formula; space group; case; method; remark; transverse ordinary magnetoresistance Δρ/ρ0 (three-axis mean, B × mean free path = 100 T·nm) [%]; transverse ordinary magnetoresistance Δρ/ρ0 (three-axis mean, B × mean free path = 1000 T·nm) [%]; orbital Δρ/ρ (B ∥ I, three-axis average, Bℓ = 100 T nm) [%]; orbital Δρ/ρ (B ∥ I, three-axis average, Bℓ = 1000 T nm) [%]
rhombohedral Be3 Nb1; No. 166; r2SCAN structure; PBEsol + Boltzmann transport with a constant mean free path; not checked against measurements; 1.9; 60; 1.1; 27